Calculated properties

bare Ru(10-10) surface, reaction HfCl4 → HfCl3* + Cl*, 0.92 nm² cell by r²SCAN+rVV10 (remark: not checked against measurements; r2SCAN+rVV10's magnetism here may be an artefact) → reaction energy (from the separated reactants to the adsorbed products) -4.16 eV
Cl atom transfer from adsorbed Al(C2H5)2Cl to the Al-terminated Al3Ti(110) surface, leaving Al(C2H5)2* by rev-vdW-DF2 (remark: this method puts whole depositions too far uphill) → reaction energy (each species adsorbed separately) 0.02 eV
loss of one H atom from adsorbed CHNH2 to the Mo(111) surface, leaving CNH2* and H* by rev-vdW-DF2 (remark: not checked against measurements) → reaction energy (each species adsorbed separately) -0.66 eV
amorphous SiO2 with 4.1 F per nm², reaction Ru(tmm)(CO)3 → Ru(tmm)(CO)2* + CO (Ru(tmm)(CO)3 = tricarbonyl(trimethylenemethane)ruthenium), 1.45 nm² cell by ωB97M-V//r²SCAN+rVV10 (remark: not checked against measurements; one patch of a glass that a learned potential made; the slab has a lower form) → reaction energy (from the separated reactants to the adsorbed products) 0.84 eV, reaction energy (from the separated reactants to the separated products) 1.01 eV, desorption energy of the gaseous product 0.16 eV
the reaction Rh(EtCp)(cod)* → Rh(cod)* + (EtCp)* on Rh(111), cod: 1,5-cyclooctadiene by optB88-vdW//rev-vdW-DF2 (remark: this method puts whole depositions too far uphill) → reaction energy (each species adsorbed separately) -2.09 eV
β-Si3N4(0001) surface without terminating groups, etch step SF4(g) → 3 F (each on 1 Si) + SF (on 1 N), with the surface's Si-N parted (SF4 breaking its S-F bond), 1.50 nm² cell by rev-vdW-DF2//r²SCAN+rVV10 (remark: not checked against measurements; the surface is metastable, as it has a lower form) → reaction energy (from the separated reactants to the product) -7.84 eV
Ta(CH3O)2(NH)* decomposition to Ta(CH3O)(NH)* and CH3O* over the N-terminated (10-11) facet of epsilon-TaN by rev-vdW-DF2 (remark: this method puts whole depositions too far uphill) → reaction energy (each species adsorbed separately) 0.16 eV
cyclo[C(CH2CH3)CH2CH2CH2CH]* + * → cyclo[C(CH2CH3)CH2CH2CHCH]* + H* on IrAl(110) (Al/Ir-terminated) by rev-vdW-DF2 (remark: not checked against measurements) → reaction energy (each species adsorbed separately) -0.22 eV